Simulation summary

At the rev-vdW-DF2 level, GeBiSb₃S₇ in P3m1, No. 156 shows a ρ_calc of 5.035 g/cm3, a mean nearest-neighbour distance of 2.719 Å, a lattice constant a of 3.925 Å, a lattice constant c of 21.54 Å and an average distance from the S site to the atoms in its nearest-neighbour shell of 2.792 Å. At the PBE level, ordered Hf₀.₅Zr₀.₅SiO₄ in Pm, No. 6 shows a ρ_calc of 5.660 g/cm3, a mean nearest-neighbour distance of 1.746 Å, a lattice constant a of 5.436 Å, a b of 3.634 Å, a lattice constant c of 6.891 Å and a β angle of the conventional unit cell of 102.0 °. At the PBE level, titanium niobium vanadium silicide (TiNbVSi₆) in P2, No. 3 shows a ρ_calc of 4.776 g/cm3, a mean nearest-neighbour distance of 2.531 Å, a lattice constant a of 4.692 Å, a b of 6.517 Å, a lattice constant c of 4.714 Å and a β angle of the conventional unit cell of 119.7 °. According to PBEsol, hafnium niobium vanadium oxide (HfNbV₂O₈) in P2, No. 3 has a ρ_calc of 5.744 g/cm3, a mean nearest-neighbour distance of 1.949 Å, a lattice constant a of 5.458 Å, a b of 5.455 Å, a lattice constant c of 5.569 Å and a β angle of the conventional unit cell of 119.1 °. At the PBE level, calcium zinc oxide (Ca₃Zn₂O₅) in R3̄m, No. 166 shows a ρ_calc of 4.451 g/cm3, a mean nearest-neighbour distance of 2.289 Å, a lattice constant a of 3.301 Å, a lattice constant c of 39.27 Å and an average distance from the Ca site to its 6 nearest neighbors of 2.361 Å. At the PBEsol level, hafnium molybdenum nitride (HfMoN₂) in P3̄m1, No. 164 shows a ρ_calc of 11.77 g/cm3, a mean nearest-neighbour distance of 2.206 Å, a lattice constant a of 2.925 Å, a lattice constant c of 5.757 Å and an average distance from the Hf site to its 6 nearest neighbors of 2.245 Å. At the PBE level, SrBeTiPb2 in P4/nmm (-0.75% biaxial strain in the (001) plane) shows a ρ_calc of 7.573 g/cm3, a mean nearest-neighbour distance of 2.848 Å and a longest Pb bond length in the first coordination shell of 2.736 Å. According to rev-vdW-DF2, ordered W₀.₅Mo₀.₅PI in P6̄m2, No. 187 has a ρ_calc of 7.979 g/cm3, a mean nearest-neighbour distance of 2.627 Å, a lattice constant a of 3.399 Å, a lattice constant c of 12.39 Å and an average distance from the P site to its 3 nearest neighbors of 2.450 Å. According to PBEsol, ordered SnS₀.₅Se₁.₅ in C2, No. 5 has a ρ_calc of 4.741 g/cm3, a mean nearest-neighbour distance of 2.495 Å, a lattice constant a of 8.189 Å, a b of 10.58 Å, a lattice constant c of 8.187 Å and a β angle of the conventional unit cell of 90.86 °. According to LDA, Hf₂Pb₃C₃Sn₂ in R3m, No. 160 has a ρ_calc of 10.23 g/cm3, a mean nearest-neighbour distance of 2.378 Å, a lattice constant a of 3.453 Å, a lattice constant c of 59.06 Å and an average distance from the Hf site to the atoms in its nearest-neighbour shell of 2.999 Å. At the LDA level, Cr₆ZnGeC₂ in P4/mmm, No. 123 shows a ρ_calc of 7.327 g/cm3, a mean nearest-neighbour distance of 2.036 Å, a lattice constant a of 3.772 Å, a lattice constant c of 7.551 Å and an average distance from the Cr site to its 2 nearest neighbors of 1.887 Å. At the PBEsol level, hafnium niobium oxide (HfNbO₄) in Pc, No. 7 shows a ρ_calc of 8.457 g/cm3, a mean nearest-neighbour distance of 2.054 Å, a lattice constant a of 5.043 Å, a b of 5.089 Å, a lattice constant c of 5.244 Å and a β angle of the conventional unit cell of 101.9 °. According to PBEsol, CsCl-type ErZn (uniaxial strain ε = +2% along [110]) has a ρ_calc of 8.860 g/cm3, a mean nearest-neighbour distance of 3.029 Å, a minimum first-shell distance around Er of 3.029 Å, a longest Er bond length in the first coordination shell of 3.068 Å and an average transverse strain of -0.415 %. At the PBEsol level, barium tin zirconium oxide (BaSnZr₂O₆) in Amm2, No. 38 shows a ρ_calc of 6.101 g/cm3, a mean nearest-neighbour distance of 2.129 Å, a lattice constant a of 8.283 Å, a b of 5.878 Å, a lattice constant c of 5.976 Å and an average distance from the Sn site to the atoms in its nearest-neighbour shell of 2.146 Å. According to PBE, aluminum lead niobium oxide (AlPb₂NbO₆) in Amm2, No. 38 (ordered, space group Amm2, 67% unlike pairs) has a ρ_calc of 8.280 g/cm3, a mean nearest-neighbour distance of 2.062 Å, a lattice constant a of 4.035 Å, a b of 7.908 Å and a lattice constant c of 7.921 Å. According to PBEsol, scandium gallium oxide (ScGaO₃) in R32, No. 155 has a ρ_calc of 5.076 g/cm3, a mean nearest-neighbour distance of 1.992 Å, a lattice constant a of 5.147 Å, a lattice constant c of 13.92 Å and an average distance from the Sc site to its 6 nearest neighbors of 2.107 Å. According to PBEsol, lead zirconium tin oxide (Pb₂ZrSnO₆) in Amm2, No. 38 has a ρ_calc of 8.502 g/cm3, a mean nearest-neighbour distance of 2.137 Å, a lattice constant a of 4.127 Å, a b of 8.210 Å, a lattice constant c of 8.305 Å and an average distance from the Zr site to its 6 nearest neighbors of 2.082 Å. According to PBEsol, ordered YTe₀.₅Se₀.₅ in R3̄m, No. 166 has a ρ_calc of 6.237 g/cm3, a mean nearest-neighbour distance of 2.883 Å, a lattice constant a of 4.145 Å, a lattice constant c of 20.64 Å and an average distance from the Y site to its 6 nearest neighbors of 2.953 Å. According to r2SCAN, cadmium mercury zinc telluride (Cd₂Hg₃ZnTe₆) in P3m1, No. 156 (ordered, space group P3m1, 10% unlike pairs) has a ρ_calc of 6.685 g/cm3, a mean nearest-neighbour distance of 2.797 Å, a lattice constant a of 4.594 Å and a lattice constant c of 45.05 Å. According to PBEsol, Na3TaNb2O9 in Cmmm has a ρ_calc of 5.228 g/cm3, a mean nearest-neighbour distance of 2.129 Å, a lattice constant a of 5.579 Å, a b of 16.74 Å, a lattice constant c of 3.945 Å and an average distance from the Na site to its 12 nearest neighbors of 2.789 Å. According to PBE+D3(BJ), In2NP in P-6m2 has a ρ_calc of 5.403 g/cm3, a mean nearest-neighbour distance of 2.330 Å, a lattice constant a of 4.035 Å, a lattice constant c of 5.986 Å and an average distance from the In site to its 3 nearest neighbors of 2.330 Å. At the PBE+D3(BJ) level, ordered PtSSe₀.₇₅Te₀.₂₅ in P3m1, No. 156 shows a ρ_calc of 9.069 g/cm3, a mean nearest-neighbour distance of 2.514 Å, a lattice constant a of 3.531 Å, a lattice constant c of 21.59 Å and an average distance from the Pt site to its 6 nearest neighbors of 2.524 Å. According to PBEsol, cesium copper tin nitride (CsCuSnN₂) in P4̄m2, No. 115 has a ρ_calc of 5.823 g/cm3, a mean nearest-neighbour distance of 2.345 Å, a lattice constant a of 3.761 Å, a lattice constant c of 6.917 Å and an average distance from the Sn site to its 4 nearest neighbors of 2.177 Å. According to PBE, palladium cobalt silicide (PdCoSi₄) in P4/mmm, No. 123 has a ρ_calc of 5.338 g/cm3, a mean nearest-neighbour distance of 2.359 Å, a lattice constant a of 3.810 Å, a lattice constant c of 5.950 Å and an average distance from the Pd site to its 8 nearest neighbors of 2.511 Å. At the PBEsol level, molybdenum nickel silicide (MoNiSi) in F4̄3m, No. 216 shows a ρ_calc of 7.144 g/cm3, a mean nearest-neighbour distance of 2.398 Å, a lattice constant a of 5.538 Å and an average distance from the Mo site to its 4 nearest neighbors of 2.398 Å. According to PBEsol, NaCl-type aluminium arsenide has a ρ_calc of 4.691 g/cm3, a mean nearest-neighbour distance of 2.623 Å, a lattice constant a of 5.245 Å and an average distance from the Al site to its 6 nearest neighbors of 2.623 Å. In the lab, AlAs (cubic, F-43m) shows a density of 3.76 g/cm³ (300 K). At the PBE level, ordered AgCl₀.₅Br₀.₅ in P4/mmm, No. 123 shows a ρ_calc of 6.338 g/cm3, a mean nearest-neighbour distance of 3.026 Å, a lattice constant a of 3.519 Å, a lattice constant c of 7.006 Å and an average distance from the Ag site to its 14 nearest neighbors of 3.245 Å. At the PBEsol level, CaPbHf2O6 in P4/mmm shows a ρ_calc of 8.533 g/cm3, a mean nearest-neighbour distance of 2.208 Å, a lattice constant a of 5.777 Å, a lattice constant c of 4.084 Å and an average distance from the Hf site to its 6 nearest neighbors of 2.043 Å. According to PBE+D3(BJ), ScSb₃SeTe₅ in Cm, No. 8 has a ρ_calc of 6.381 g/cm3, a mean nearest-neighbour distance of 2.844 Å, a lattice constant a of 14.46 Å, a b of 4.106 Å, a lattice constant c of 9.905 Å and a β angle of the conventional unit cell of 93.64 °. At the r2SCAN level, hexagonal antiperovskite SbBa₃N shows a ρ_calc of 5.468 g/cm3, a mean nearest-neighbour distance of 2.901 Å, a lattice constant a of 7.588 Å, a lattice constant c of 6.673 Å and an average distance from the Sb site to its 12 nearest neighbors of 3.920 Å. Experiment gives it a = 7.534, c = 6.643 Å (2H, BaNiO3 type). At the PBEsol level, ordered MgSn₀.₅Si₀.₅P₂ in I4̄, No. 82 shows a ρ_calc of 2.915 g/cm3, a mean nearest-neighbour distance of 2.356 Å, a lattice constant a of 5.799 Å, a lattice constant c of 10.82 Å and an average distance from the P site to the atoms in its nearest-neighbour shell of 2.250 Å. At the PBE level, nickel gallium telluride (NiGa₂Te₄) in P4̄2m, No. 111 shows a ρ_calc of 5.685 g/cm3, a mean nearest-neighbour distance of 2.556 Å, a lattice constant a of 5.799 Å, a lattice constant c of 6.154 Å and an average distance from the Ni site to its 4 nearest neighbors of 2.511 Å.